| Formula | Symmetry | Case | Theory | Remark | Result |
|---|---|---|---|---|---|
| amorphous phase of Ir50Ti50 | - | melt-quenched, atoms at rest | LDA + Kubo-Greenwood on PBEsol geometries | the same calculation in r2SCAN missed its lab check on glasses; a learned potential made the glass | residual resistivity 183 μΩ cm |
| cubic Al2 Pt1 | Fm-3m | random substitution of platinum by aluminum, 5.8 per 100 lattice sites, or 17% of the Pt sites, atoms at rest, averaged over directions | PBEsol + Kubo-Greenwood | spin-orbit coupling, which is left out, would probably raise it | residual resistivity 16.1 μΩ cm; residual resistivity per defect concentration 2.8 μΩ cm per % of sites |
| cubic Al1 Nb3 | Pm-3n | random distribution of aluminum vacancies, 6.2 per 100 lattice sites, or 25% of the Al sites, atoms at rest, averaged over directions | r2SCAN + Kubo-Greenwood on PBEsol geometries | the lattice partly rebuilt itself on relaxing; not fully relaxed | residual resistivity 85.5 μΩ cm; residual resistivity per defect concentration 14 μΩ cm per % of sites |
| cubic Cu | Fm-3m | random substitution of copper by niobium, 12.0 per 100 lattice sites, atoms at rest, averaged over directions | r2SCAN + Kubo-Greenwood on PBEsol geometries | - | residual resistivity 125 μΩ cm; residual resistivity per defect concentration 10 μΩ cm per % of sites |
| WC | P-6m2 | randomly placed Ru atoms on W sites, 11.8 per 100 lattice sites, or 24% of the W sites, atoms at rest, averaged over directions | LDA + Kubo-Greenwood on PBEsol geometries | - | residual resistivity 166 μΩ cm; residual resistivity per defect concentration 14 μΩ cm per % of sites |
| amorphous Mo36Si24O40 | - | melt-quenched, atoms at rest | LDA + Kubo-Greenwood on PBEsol geometries | the same calculation in r2SCAN missed its lab check on glasses; the true value may be far higher, owing to localization; glasses richer in Si come out far too low; its elements have begun to separate, so it may depend on the cell's size; a learned potential made the glass | residual resistivity 536 μΩ cm |
| Ir | Fm-3m | randomly placed Ti atoms on Ir sites, 5.8 per 100 lattice sites, atoms at rest, averaged over directions | r2SCAN + Kubo-Greenwood on PBEsol geometries | spin-orbit coupling, which is left out, would probably raise it | residual resistivity 19.3 μΩ cm; residual resistivity per defect concentration 3.3 μΩ cm per % of sites |
| cubic Mo | Im-3m | random substitution of molybdenum by rhodium, 12.0 per 100 lattice sites, atoms at rest, averaged over directions | r2SCAN + Kubo-Greenwood on PBEsol geometries | - | residual resistivity 45.6 μΩ cm; residual resistivity per defect concentration 3.8 μΩ cm per % of sites |
| cubic Al1 Rh1 | Pm-3m | random substitution of aluminum by magnesium, 25.0 per 100 lattice sites, or 50% of the Al sites, atoms at rest, averaged over directions | PBEsol + Kubo-Greenwood | the extrapolation to zero broadening is over 20% unsure | residual resistivity 7.5 μΩ cm; residual resistivity per defect concentration 0.30 μΩ cm per % of sites |
| Al | Fm-3m | randomly placed Ir atoms on Al sites, 2.9 per 100 lattice sites, atoms at rest, averaged over directions | LDA + Kubo-Greenwood on PBEsol geometries | - | residual resistivity 11.2 μΩ cm; residual resistivity per defect concentration 3.9 μΩ cm per % of sites |
| orthorhombic Al2 Ti1 | Cmmm | disorder due to antisite defects, long-range order parameter -0.01, where 1 is ordered and 0 random, begun with parallel moments, atoms at rest, averaged over directions, two spin channels in parallel | PBEsol + Kubo-Greenwood | not checked against measurements; spin mixing could raise it; relaxed without spin | residual resistivity 145 μΩ cm |
| tetragonal Al2 Cu1 | I4/mcm | random substitution of aluminum by zinc, 11.9 per 100 lattice sites, or 18% of the Al sites, atoms at rest, averaged over directions | PBEsol + Kubo-Greenwood | - | residual resistivity 6.1 μΩ cm; residual resistivity per defect concentration 0.51 μΩ cm per % of sites |
| amorphous phase of Ti48Al12C40 | - | melt-quenched, atoms at rest | LDA + Kubo-Greenwood on PBEsol geometries | the same calculation in r2SCAN missed its lab check on glasses; some light atoms bonded to each other; a learned potential made the glass | residual resistivity 224 μΩ cm |
| amorphous phase of Mo60N15O25 | - | melt-quenched, atoms at rest | LDA + Kubo-Greenwood on PBEsol geometries | the same calculation in r2SCAN missed its lab check on glasses; a learned potential made the glass | residual resistivity 229 μΩ cm |
| Rh | Fm-3m | randomly placed Zn atoms on Rh sites, 2.9 per 100 lattice sites, atoms at rest, averaged over directions | r2SCAN + Kubo-Greenwood on PBEsol geometries | - | residual resistivity 8.9 μΩ cm; residual resistivity per defect concentration 3.1 μΩ cm per % of sites |
| amorphous Ta36Al54C10 | - | melt-quenched, atoms at rest | LDA + Kubo-Greenwood on PBEsol geometries | the same calculation in r2SCAN missed its lab check on glasses; a learned potential made the glass | residual resistivity 183 μΩ cm |
| cubic Al1 Co1 | Pm-3m | random distribution of aluminum vacancies, 11.8 per 100 lattice sites, or 24% of the Al sites, begun with parallel moments, atoms at rest, averaged over directions, two spin channels in parallel | PBEsol + Kubo-Greenwood | spin mixing could raise it; not fully relaxed | residual resistivity 87.8 μΩ cm; residual resistivity per defect concentration 7.4 μΩ cm per % of sites |
| Ru | P63/mmc | randomly placed Ti atoms on Ru sites, 12.0 per 100 lattice sites, atoms at rest, averaged over directions | LDA + Kubo-Greenwood on PBEsol geometries | - | residual resistivity 45.1 μΩ cm; residual resistivity per defect concentration 3.8 μΩ cm per % of sites |
| cubic Ta | Im-3m | random substitution of tantalum by germanium, 3.0 per 100 lattice sites, atoms at rest, averaged over directions | r2SCAN + Kubo-Greenwood on PBEsol geometries | - | residual resistivity 17.0 μΩ cm; residual resistivity per defect concentration 5.7 μΩ cm per % of sites |
| hexagonal Si3 Ti5 | P6_3/mcm | random distribution of titanium vacancies, 6.2 per 100 lattice sites, or 10% of the Ti sites, begun with parallel moments, atoms at rest, averaged over directions, two spin channels in parallel | LDA + Kubo-Greenwood on PBEsol geometries | spin mixing could raise it; the host has few or slow carriers, so it may be off severalfold; relaxed without spin | residual resistivity 245 μΩ cm; residual resistivity per defect concentration 39 μΩ cm per % of sites |
| orthorhombic Al1 Y1 | Cmcm | random distribution of aluminum vacancies, 6.2 per 100 lattice sites, or 12% of the Al sites, atoms at rest, averaged over directions | PBEsol + Kubo-Greenwood | even the perfect host changes shape in PBEsol, so it may not keep this structure; many defects may have changed form on relaxing; a cell changed shape, which a film might not allow; not fully relaxed | residual resistivity 129 μΩ cm; residual resistivity per defect concentration 21 μΩ cm per % of sites |
| cubic N1 Zr1 | Fm-3m | random substitution of zirconium by ruthenium, 12.0 per 100 lattice sites, or 24% of the Zr sites, atoms at rest, averaged over directions | PBEsol + Kubo-Greenwood | the true value may be far higher, owing to localization | residual resistivity 346 μΩ cm; residual resistivity per defect concentration 29 μΩ cm per % of sites |
| hexagonal Al3 Zr4 | P6/mmm | random substitution of zirconium by aluminum, 6.2 per 100 lattice sites, or 11% of the Zr sites, atoms at rest, averaged over directions | r2SCAN + Kubo-Greenwood on PBEsol geometries | - | residual resistivity 111 μΩ cm; residual resistivity per defect concentration 18 μΩ cm per % of sites |
| tetragonal Fe1 Si2 | P4/mmm | random distribution of silicon vacancies, 6.2 per 100 lattice sites, or 9% of the Si sites, begun with parallel moments, atoms at rest, averaged over directions, two spin channels in parallel | PBEsol + Kubo-Greenwood | spin mixing could raise it; may be somewhat high, as the method gives the perfect crystal a resistivity too; the host has few or slow carriers, so it may be off severalfold; not fully relaxed | residual resistivity 146 μΩ cm; residual resistivity per defect concentration 23 μΩ cm per % of sites |
| tetragonal Al3 Ru2 | I4/mmm | random distribution of interstitial nitrogen, 6.0 per 100 lattice sites, atoms at rest, averaged over directions | LDA + Kubo-Greenwood on PBEsol geometries | not checked against measurements; over 15% unsure, as the sampled cells differ; the true value may be far higher, owing to localization | residual resistivity 310 μΩ cm; residual resistivity per defect concentration 52 μΩ cm per % of sites |
| amorphous phase of Ta48Ti12N40 | - | melt-quenched, atoms at rest | LDA + Kubo-Greenwood on PBEsol geometries | the same calculation in r2SCAN missed its lab check on glasses; one sample is partly crystalline; a learned potential made the glass | residual resistivity 215 μΩ cm |
| trigonal Al3 Pt2 | P-3m1 | disorder due to antisite defects, long-range order parameter 0.00, where 1 is ordered and 0 random, atoms at rest, averaged over directions | LDA + Kubo-Greenwood on PBEsol geometries | not checked against measurements; the lattice partly rebuilt itself on relaxing; a cell changed shape, which a film might not allow; not fully relaxed | residual resistivity 155 μΩ cm |